Simulation summary

Compound  Space group  Case  Theory  Remark  Result
RbLiZnF6  P312  -1.5% uniaxial strain along [0001]  LDA  -  frequency of the lowest Γ-point optical mode (negative values denote imaginary frequencies) -36.35 cm-1
MnGaGe  P4/nmm  -1.6% uniaxial strain along [100]  r2SCAN  -  frequency of the lowest Γ-point optical mode (negative values denote imaginary frequencies) 89.73 cm-1
Mg6Pd2Zn  P-3m1  -  PBEsol  -  frequency of the lowest Γ-point optical mode (negative values denote imaginary frequencies) 45.29 cm-1
alpha′-Ag3In  Pm-3m  +1% uniaxial strain along [111]  BEEF-vdW  doubtful: the k-mesh, or the interpolation on it, may be too coarse  frequency of the lowest Γ-point optical mode (negative values denote imaginary frequencies) 82.40 cm-1
TiSnGe2O8  Imm2  -  r2SCAN  -  frequency of the lowest Γ-point optical mode (negative values denote imaginary frequencies) 95.56 cm-1
Cd2HgTe3  Imm2  -  PBEsol  -  frequency of the lowest Γ-point optical mode (negative values denote imaginary frequencies) 26.10 cm-1; direction-averaged lattice contribution to the thermal conductivity at 300 K 1.977 W/m-K; mean κ_lat of the monoisotopic crystal at T = 300 K 1.986 W/m-K
B2 CoFe  Pm-3m  -2% biaxial strain in the (111) plane  PBEsol  -  frequency of the lowest Γ-point optical mode (negative values denote imaginary frequencies) 247.4 cm-1
indium antimonide-IV  Cmcm  -1.2% uniaxial strain along [100]  r2SCAN  doubtful: it relaxed to a cell whose proportions differ from the given one's by over 8%  frequency of the lowest Γ-point optical mode (negative values denote imaginary frequencies) 16.97 cm-1
NaIF2  P6_3/mmc  -  PBEsol+D3(BJ)  -  frequency of the lowest Γ-point optical mode (negative values denote imaginary frequencies) -66.54 cm-1
Sc3RuAg2  P4/mmm  +2% uniaxial strain along [001], other dimensions held  HSE06  -  frequency of the lowest Γ-point optical mode (negative values denote imaginary frequencies) 74.61 cm-1
Zn2SnSiN4  I-4  -2% biaxial strain in the (001) plane  r²SCAN+D3(BJ)  -  frequency of the lowest Γ-point optical mode (negative values denote imaginary frequencies) 160.7 cm-1; average ε∞ 5.623; mean long-wavelength refractive index 2.371
ordered Sr0.5Ca0.5ZnCl4  I-4  +5.4% shear strain between [001] and [110]  PBEsol  -  frequency of the lowest Γ-point optical mode (negative values denote imaginary frequencies) 57.69 cm-1; average ε∞ 3.381; mean long-wavelength refractive index 1.839